Computed values

Crystal  System  Theory  Remark  Quadrupole coupling C_Q of ¹⁷O [MHz]
InGaZnO4 with an amorphous structure  O atom (bonded to 1 Ga and 2 Zn; to 2 Ga and 1 Zn without the defect; 2.40 Å from the defect) at an O vacancy (charge +2; the missing O was bonded to 1 In, 1 Ga and 2 Zn; nearest metals Zn at 2.2 Å, Zn at 2.4 Å, In at 2.4 Å, Ga at 3.0 Å and In at 3.6 Å)  LAK on r2SCAN geometries  such values missed their lab check; a learned potential made the glass; includes a lasting rearrangement of the glass  5.06